DFT results

We ran PBEsol ΔSCF on r2SCAN+rVV10 geometries on a surface Ir atom (bonded to 9 Ir, and to N of the adsorbate; 0.2 Å above the adsorbate-free surface's top heavy atom; one of 2 alike) beside intact adsorbed Hf(NMe2)4 on pristine Ir(111) (surface coverage 0.98 nm⁻²) (remark: its lab check passed, but had no case like this) and found that its binding energy of the Ir 4f7/2 photoemission line (zero at the Fermi level, calibrated using one measured line) is 60.69 eV and its binding energy offset of the iridium 4f7/2 photoemission peak from the substrate's own peak is -0.12 eV.